First-principles data

1. amorphous Ga-Zn-O with Ga:Zn = 5:1, O atom (bonded to 3 Ga; 3.37 Å from the defect) at an O vacancy holding one H (charge +1; as H on metal; the missing O was bonded to 2 Ga and 1 Zn; nearest metals Ga at 1.6 Å, Zn at 2.3 Å, Ga at 2.8 Å, Ga at 2.8 Å and Ga at 3.2 Å): HSE06 on r2SCAN geometries (remark: such values missed their lab check; a learned potential made the glass) ¹⁷O C_Q 4.47 MHz
2. amorphous In-Ga-O with In:Ga = 3:1, O atom (bonded to 2 In and 1 Ga; to 2 In and 2 Ga without the defect; 3.59 Å from the defect) at interstitial H (charge -1; as a hydroxyl; nearest metals Ga at 2.4 Å, In at 2.6 Å, In at 2.7 Å, In at 2.8 Å and In at 2.9 Å): r²SCAN (remark: such values missed their lab check; a learned potential made the glass; metals trap two of the electrons, and in HSE06 such forms are almost never as stable as charge +1; includes a lasting rearrangement of the glass) ¹⁷O C_Q 3.81 MHz, electric field gradient asymmetry parameter 0.74
3. amorphous Ga-Zn oxide (Ga:Zn = 2:1), O atom (bonded to 1 Ga and 3 Zn; 3.95 Å from the defect) at interstitial H (charge +1; as a hydroxyl; nearest metals Zn at 2.4 Å, Zn at 2.5 Å, Ga at 2.6 Å, Zn at 2.7 Å and Ga at 3.0 Å): LAK on r2SCAN geometries (remark: such values missed their lab check; a learned potential made the glass; includes a lasting rearrangement of the glass) ¹⁷O C_Q -2.98 MHz
4. In-Ga-Zn oxide (amorphous, 2:1:3 metal atomic ratio), O atom (bonded to 1 In and 2 Ga; 2.53 Å from the defect) at interstitial H (charge -1; as H on metal; nearest metals Zn at 1.7 Å, Ga at 1.8 Å, In at 2.6 Å, Ga at 3.0 Å and Zn at 3.0 Å): LAK on r2SCAN geometries (remark: such values missed their lab check; a learned potential made the glass; usually not the lowest form at this charge) ¹⁷O C_Q 4.16 MHz
5. amorphous In-Zn oxide (In:Zn = 1:2), O atom (bonded to 1 In and 3 Zn at 1.97 to 2.16 Å) (the higher in coupling of 2 such), defect-free, quenched sample 4: LAK on r2SCAN geometries (remark: such values missed their lab check; a learned potential made the glass) ¹⁷O C_Q -2.27 MHz
6. In-Ga-Zn oxide (amorphous, 3:1:1 metal atomic ratio), O atom (bonded to 2 Ga; to 2 In and 1 Ga without the defect; 3.73 Å from the defect) at interstitial H (charge -1; as a hydroxyl; nearest metals Zn at 2.4 Å, Zn at 2.7 Å, In at 2.7 Å, In at 2.9 Å and In at 2.9 Å): r²SCAN (remark: such values missed their lab check; a learned potential made the glass; metals trap two of the electrons, and in HSE06 such forms are almost never as stable as charge +1; includes a lasting rearrangement of the glass) ¹⁷O C_Q -4.53 MHz, electric field gradient asymmetry parameter 0.82
7. amorphous In-Ga-O with In:Ga = 1:5, O atom (bonded to 3 Ga at 1.84 to 1.97 Å), defect-free quenched configuration #3: LAK on r2SCAN geometries (remark: such values missed their lab check; a learned potential made the glass) ¹⁷O C_Q 4.89 MHz
8. amorphous In-Ga-O with In:Ga = 1:2, O atom (bonded to 2 In and 2 Ga; 3.62 Å from the defect) at interstitial H (charge -1; as a hydroxyl; nearest metals Ga at 2.4 Å, Ga at 2.4 Å, Ga at 2.5 Å, Ga at 2.7 Å and In at 2.9 Å): LAK on r2SCAN geometries (remark: such values missed their lab check; a learned potential made the glass; metals trap two of the electrons, and in HSE06 such forms are almost never as stable as charge +1; includes a lasting rearrangement of the glass) ¹⁷O C_Q -2.96 MHz
9. amorphous In-Ga-O with In:Ga = 1:1, O atom (bonded to 1 In and 2 Ga; to 2 In and 2 Ga without the defect; 2.51 Å from the defect) at an O vacancy (charge +2; the missing O was bonded to 3 In and 1 Ga; nearest metals In at 2.3 Å, Ga at 2.4 Å, In at 2.6 Å, In at 2.8 Å and In at 3.8 Å): r²SCAN (remark: such values missed their lab check; a learned potential made the glass) ¹⁷O C_Q 3.81 MHz, electric field gradient asymmetry parameter 0.66
10. amorphous In-Ga-Zn oxide (In:Ga:Zn = 5:1:6), O atom (bonded to 2 In, 1 Ga and 1 Zn; to 2 In and 2 Zn without the defect; 3.14 Å from the defect) at an O vacancy holding two H (charge +2; as one H on metal and a hydroxyl; the missing O was bonded to 2 In and 1 Ga; nearest metals Ga at 1.8 Å, In at 2.3 Å, In at 2.4 Å, Zn at 3.4 Å and Zn at 3.7 Å): HSE06 on r2SCAN geometries (remark: such values missed their lab check; a learned potential made the glass) ¹⁷O C_Q -3.16 MHz
11. amorphous In-Ga-Zn oxide (In:Ga:Zn = 2:1:2), O atom (bonded to 1 In, 1 Ga and 2 Zn; 3.70 Å from the defect) at an O vacancy (charge +2; the missing O was bonded to 2 In and 1 Zn; nearest metals In at 2.2 Å, In at 2.3 Å, Zn at 2.5 Å, Zn at 2.9 Å and Ga at 3.5 Å): LAK on r2SCAN geometries (remark: such values missed their lab check; a learned potential made the glass) ¹⁷O C_Q -1.03 MHz
12. In-Ga-Zn oxide (amorphous, 1:4:1 metal atomic ratio), O atom (bonded to 2 Ga and 1 Zn at 1.88 to 1.97 Å), defect-free quenched configuration #6: r2SCAN with semicore states (remark: such values missed their lab check; a learned potential made the glass) ¹⁷O C_Q 2.43 MHz
13. amorphous In-Zn-O with In:Zn = 5:1, O atom (bonded to 4 In at 2.06 to 2.32 Å), defect-free quenched configuration #4: LAK on r2SCAN geometries (remark: such values missed their lab check; a learned potential made the glass) ¹⁷O C_Q -1.80 MHz
14. amorphous In-Zn-O with In:Zn = 1:1, O atom (bonded to 3 In and 1 Zn; 3.10 Å from the defect) at an O vacancy (charge +2; the missing O was bonded to 2 In and 2 Zn; nearest metals Zn at 2.4 Å, In at 2.5 Å, Zn at 2.7 Å, In at 2.8 Å and Zn at 2.9 Å): r²SCAN (remark: such values missed their lab check; a learned potential made the glass) ¹⁷O C_Q -3.25 MHz, electric field gradient asymmetry parameter 0.32
15. In-Ga-Zn oxide (amorphous, 1:3:6 metal atomic ratio), O atom (bonded to 1 Ga and 3 Zn; 3.25 Å from the defect) at interstitial H (charge -1; as H on metal; nearest metals Zn at 1.7 Å, Zn at 1.7 Å, Zn at 3.1 Å, Zn at 3.1 Å and Zn at 3.3 Å): r²SCAN (remark: such values missed their lab check; a learned potential made the glass; usually not the lowest form at this charge) ¹⁷O C_Q 3.30 MHz, electric field gradient asymmetry parameter 0.36
16. In-Ga-Zn oxide (amorphous, 1:2:1 metal atomic ratio), O atom (bonded to 1 In and 2 Ga at 1.83 to 2.17 Å) (the higher in coupling of 2 such), defect-free quenched configuration #5: r2SCAN with semicore states (remark: such values missed their lab check; a learned potential made the glass) ¹⁷O C_Q 5.55 MHz